Calculated properties

Formula & Case & Functional & Remark & Result \\
\hline
hafnon (hafnium orthosilicate) & La$_\text{Hf}$-Si$_\text{Hf}$ complex, charge -2, spin 1/2, about C1 symmetry, nucleus: La with 8 O at 2.29 to 2.46 Å, part of the defect, 3.29 Å from the atom with the most spin & PBEsol on HSE06 geometries & - & Voronoi atomic spin population ρ 0.004 electrons \\
interstitial Co in amorphous BN with sp²-hybridized bonding & mean over cells' lowest sites & r2SCAN & not checked against measurements; the glass is a bond-switching model & (2+/+) double donor level above the valence band 0.61 eV \\
HF-induced Si–H bond breaking in the silicon model cluster SiH(SiH$_{3}$)$_{2}$–H in water & 2 further explicit waters, etchant at 1 mol/L, associative path & ωB97M-V/SMD//B3LYP-D4 & this method missed its lab check; in ωB97M-V/SMD it lies below a neighboring minimum, so is no barrier from that side & Gibbs free energy ΔG at 25 °C of the second transition state, in which the Si–H bond breaks and hydrogen is transferred, referenced to infinitely separated reactants 108.4 kJ mol⁻¹ \\
SiH(CH$_{3}$)$_{3}$* → SiH(CH$_{3}$)$_{2}$* + CH$_{3}$* on Ru(0001) with 5.9 CH$_{3}$/nm² preadsorbed & 1.02 nm² cell & optB88-vdW//rev-vdW-DF2 & the same calculation in rev-vdW-DF2 missed its lab check on clean surfaces' barriers; any barrier to entering the layer is left out; only an estimate, as no saddle converged & saddle-point energy with respect to the gaseous reactant -0.02 eV \\
(10-10) LaCl$_{3}$ surface & reaction La(tfac)* + 2 Cl* → La vacancy + LaCl2(tfac)(g) (tfac = trifluoroacetylacetonate) at a top La atom (originally bonded to 8 Cl), 1.96 nm² cell & RPBE//r2SCAN+rVV10 & not checked against measurements & etch product desorption energy 1.52 eV \\
monoclinic hafnia & Ca$_\text{Hf}$-Nb$_\text{Hf}$ complex, in its lowest form at each charge & DD-r2SCAN & the pair may not be bound; not checked against measurements & trace of the relaxation volume tensor for q = -3, E$_{F}$ at the VBM 14.4 Å3; relaxation volume (charge state -3, electron reservoir at the CBM) 10.6 Å3 \\
AlH(CH$_{3}$)$_{2}$ adsorbed on Al-terminated γ-TiAl(110) precovered with 7.3 Br per nm² & 1.37 nm² cell & r2SCAN+rVV10//rev-vdW-DF2 & the layer has a lower arrangement that the search missed; may include a further rebuilding of the surface; the slab's lower magnetic state isn't used; a rough estimate, and no saddle & barrier to passage of the molecule through the surface layer, measured from the gas phase 0.15 eV \\
a Si vacancy with added 2 H near the interface of Si4O5N2 on Si(001) & 1.0 Å into the Si from interface 1 & HSE06 & one site in one model; one charge is only metastable; this method missed its lab check & thermodynamic charge-state transition energy (+2/+1) from the top of the silicon valence band -0.13 eV; thermodynamic charge-state transition energy (-1/-2) from the top of the silicon valence band 1.51 eV \\